DFT results

pair of O-on-Se defects facing each other across a suspended 2H-WSe$_{2}$ monolayer by r2SCAN+rVV10 (remark: not checked against measurements) => binding energy (positive if they attract) (between neutral defects) 0.22 eV